First-principles data

amorphous SiO2 surface carrying 4.1 × 10¹⁴ OH/cm², band of the Mo-Cl stretch of Cl bonded to Mo (mixed with the Mo-O stretch of OH bonded to Mo and Si; 2 modes per cell) at the reacting site before the step O-H* + O-MoCl4* → (O)2MoCl3* + HCl (earlier: MoCl5 binds at O-H and loses Cl as HCl), supercell cross-section 1.5 nm² by r2SCAN+rVV10 (remark: one small patch, and a learned potential made the glass) → mean length of the stretching bonds 2.240 Å, Cartesian force constant between the bond's two atoms (along the bond) 14.6 eV/Å²